First-principles data

titanium dioxide in No. 180 was studied in DFT-PBE, where its magnetization M equals 0.00 μB per atom.
ZnFeSn6O8 (zinc iron tin oxide) in No. 216 was studied in r²SCAN+rVV10, where its magnetization M equals 0.00 μB per atom.